aqueous conversion of [La(NO3)(H2O)7]²⁺ (square antiprismatic, singlet, ligand bound by 1 O) to [La(NO3)(H2O)6]²⁺ (dodecahedral, singlet, ligand bound by 2 O), balanced by liquid water; ligand, in any protonation state: nitrate by r²SCAN-D4/SMD//B3LYP-D4 with no outer waters (remark: not checked against measurements) -> ΔG°(25 °C) -5.3 kJ mol⁻¹
aqueous conversion of [Sb(OH)4]⁻ (seesaw, singlet) to [SbO(OH)2]⁻ (trigonal pyramidal, singlet), atom balance closed with H2O(liq) by ωB97M-V/SMD//B3LYP-D4 with no outer waters (remark: not checked against measurements) -> ΔG°(25 °C) 14.5 kJ mol⁻¹
the aqueous conversion of [TaO(C2H4NO2)(OH)2(H2O)] (distorted octahedral, singlet, ligand bound by 1 amine N and 1 carboxyl O) to [Ta(C2H4NO2)(OH)4] (octahedral, singlet, ligand bound by 1 amine N and 1 carboxyl O), balanced by liquid water; ligand, in any protonation state: glycinate by r²SCAN-D4/SMD//B3LYP-D4 with no outer waters (remark: not checked against measurements) -> ΔG°(25 °C) -10.3 kJ mol⁻¹
aqueous conversion of [Ni(C5H10NO2S)(H2O)3]⁺ (octahedral, triplet, ligand bound by 1 amine N, 1 carboxyl O and 1 thioether S) to [Ni(C5H10NO2S)(H2O)2]⁺ (square pyramidal, triplet, ligand bound by 1 amine N, 1 carboxyl O and 1 thioether S), balanced by liquid water; ligand, in any protonation state: L-methioninate by r²SCAN-D4/SMD//B3LYP-D4 with no outer waters (remark: not checked against measurements) -> ΔG°(25 °C) 21.8 kJ mol⁻¹